Simulation summary

V2AlC MAX phase [P63/mmc] by PBEsol + Boltzmann transport (remark: the same calculation in r2SCAN missed its lab check) -> a-axis phonon-limited resistivity at 673 K 32.5 micro-ohm cm, ρc(673 K), phonon-limited 124 micro-ohm cm, directionally averaged electron-phonon resistivity at 673 K 43.1 micro-ohm cm
V3B2 [P4/mbm] by PBEsol + Boltzmann transport (remark: the same calculation in r2SCAN missed its lab check) -> a-axis phonon-limited resistivity at 673 K 32.2 micro-ohm cm, ρc(673 K), phonon-limited 19.1 micro-ohm cm, directionally averaged electron-phonon resistivity at 673 K 26.2 micro-ohm cm
SrAg2Ge2 [I4/mmm] by PBEsol + Boltzmann transport (remark: the same calculation in r2SCAN missed its lab check) -> a-axis phonon-limited resistivity at 673 K 35.2 micro-ohm cm, ρc(673 K), phonon-limited 18.8 micro-ohm cm, directionally averaged electron-phonon resistivity at 673 K 27.3 micro-ohm cm
LaCu2 [P6/mmm] by RPBE + Boltzmann transport (remark: the same calculation in r2SCAN missed its lab check) -> a-axis phonon-limited resistivity at 673 K 38.8 micro-ohm cm, ρc(673 K), phonon-limited 66.2 micro-ohm cm, directionally averaged electron-phonon resistivity at 673 K 45.0 micro-ohm cm
LuOs2Si2 [I4/mmm] by r2SCAN + Boltzmann transport (remark: this method missed its lab check) -> a-axis phonon-limited resistivity at 673 K 52.8 micro-ohm cm, ρc(673 K), phonon-limited 42.8 micro-ohm cm, directionally averaged electron-phonon resistivity at 673 K 49.0 micro-ohm cm
titanium aluminum carbide 312 MAX phase by RPBE + Boltzmann transport (remark: the same calculation in r2SCAN missed its lab check) -> a-axis phonon-limited resistivity at 673 K 34.6 micro-ohm cm, ρc(673 K), phonon-limited 164 micro-ohm cm, directionally averaged electron-phonon resistivity at 673 K 47.0 micro-ohm cm
W2CoB2 [Immm] by r2SCAN + Boltzmann transport (remark: this method missed its lab check) -> a-axis phonon-limited resistivity at 673 K 47.4 micro-ohm cm, b-axis phonon-limited resistivity at 673 K 34.3 micro-ohm cm, ρc(673 K), phonon-limited 64.5 micro-ohm cm, directionally averaged electron-phonon resistivity at 673 K 45.6 micro-ohm cm
ZrGa2-type Al2Ti, with the a axis shorter than b by r2SCAN + Boltzmann transport (remark: this method missed its lab check) -> a-axis phonon-limited resistivity at 673 K 30.5 micro-ohm cm, b-axis phonon-limited resistivity at 673 K 43.6 micro-ohm cm, ρc(673 K), phonon-limited 54.2 micro-ohm cm, directionally averaged electron-phonon resistivity at 673 K 40.5 micro-ohm cm
YIr2Si2 [I4/mmm] by RPBE + Boltzmann transport (remark: the same calculation in r2SCAN missed its lab check) -> a-axis phonon-limited resistivity at 673 K 58.5 micro-ohm cm, ρc(673 K), phonon-limited 26.5 micro-ohm cm, directionally averaged electron-phonon resistivity at 673 K 41.7 micro-ohm cm
6R-calcium disilicide by r2SCAN + Boltzmann transport (remark: this method missed its lab check) -> a-axis phonon-limited resistivity at 673 K 66.6 micro-ohm cm, ρc(673 K), phonon-limited 73.5 micro-ohm cm, directionally averaged electron-phonon resistivity at 673 K 68.8 micro-ohm cm
Rh2Si [Pnma] by r2SCAN + Boltzmann transport (remark: this method missed its lab check; the mean free path is too short for Boltzmann transport to be reliable) -> a-axis phonon-limited resistivity at 673 K 126 micro-ohm cm, b-axis phonon-limited resistivity at 673 K 137 micro-ohm cm, ρc(673 K), phonon-limited 88.0 micro-ohm cm, directionally averaged electron-phonon resistivity at 673 K 113 micro-ohm cm
Ni5Al3 [Cmmm], with the a axis shorter than b by r2SCAN + Boltzmann transport (remark: this method missed its lab check) -> a-axis phonon-limited resistivity at 673 K 27.1 micro-ohm cm, b-axis phonon-limited resistivity at 673 K 45.4 micro-ohm cm, ρc(673 K), phonon-limited 27.1 micro-ohm cm, directionally averaged electron-phonon resistivity at 673 K 31.3 micro-ohm cm
CaRh2Ge2 [I4/mmm] by r2SCAN + Boltzmann transport (remark: this method missed its lab check) -> a-axis phonon-limited resistivity at 673 K 39.8 micro-ohm cm, ρc(673 K), phonon-limited 21.2 micro-ohm cm, directionally averaged electron-phonon resistivity at 673 K 30.8 micro-ohm cm
beta-molybdenum monoboride [Cmcm] by r2SCAN + Boltzmann transport (remark: this method missed its lab check) -> a-axis phonon-limited resistivity at 673 K 41.5 micro-ohm cm, b-axis phonon-limited resistivity at 673 K 32.4 micro-ohm cm, ρc(673 K), phonon-limited 27.1 micro-ohm cm, directionally averaged electron-phonon resistivity at 673 K 32.6 micro-ohm cm
Mo3B2 [P4/mbm] by r2SCAN with spin–orbit coupling + Boltzmann transport (remark: the same calculation in r2SCAN missed its lab check) -> a-axis phonon-limited resistivity at 673 K 49.3 micro-ohm cm, ρc(673 K), phonon-limited 73.1 micro-ohm cm, directionally averaged electron-phonon resistivity at 673 K 55.3 micro-ohm cm
LuSi (lutetium monosilicide) [Cmcm] by r2SCAN + Boltzmann transport (remark: this method missed its lab check) -> a-axis phonon-limited resistivity at 673 K 125 micro-ohm cm, b-axis phonon-limited resistivity at 673 K 75.6 micro-ohm cm, ρc(673 K), phonon-limited 22.6 micro-ohm cm, directionally averaged electron-phonon resistivity at 673 K 45.8 micro-ohm cm